Calculated properties

According to HSE06, chlorine at the oxygen position next to magnesium at the zirconium position (Cl_O–Mg_Zr) in monoclinic ZrO2 (charge -2, spin 1/2, on the O site with 3 Zr at a mean 2.09 Å, about C1 symmetry, nucleus: Zr with 7 O at 2.03 to 2.28 Å, 3.98 Å from the atom with the most spin) (remark: hardly checked against measurements for such a metal; the orbital term is left out, and may be large; the isotropic part lacks core polarization) has a ⁹¹Zr anisotropic hyperfine coupling constant b (A∥ = a + 2b) of 0.81 MHz.